DFT results

Compound  Symmetry  Functional  Wavelength of the dip in R(λ) [nm]  Reflectance R(λ_dip) [%]
Zr6Sb2As  Amm2  r²SCAN  420  38
CaLa3Ir2  Ibam  r²SCAN  530  35
Cs2Na(CO3)2  R-3m  r²SCAN  580  2
Ca3LaIr  C2/m  r²SCAN  470  34
Ba4Hg3Tl  I4/mmm  r²SCAN  390  49
stannite Cu2ZnSnSe4  -  r²SCAN  470  24
SrRu4Sn6  I-42m  r²SCAN  700  40
TiRhCu  Pnma  r²SCAN  440  51
La3Mg5  Im-3m  r²SCAN  580  55
RuO3  P6322  r²SCAN  560  47
Ho6FeBi2  P-62m  r2SCAN+rVV10  480  40
Ta4Mo  I4/m  r²SCAN  450  48
CrRh  Cmmm  r²SCAN  450  58
Zr2CoCu  Fm-3m  r²SCAN  490  40
Co3GeSi2  P6/mmm  r²SCAN  440  33
ScTiPd4Al2  P4/mmm  r²SCAN  420  35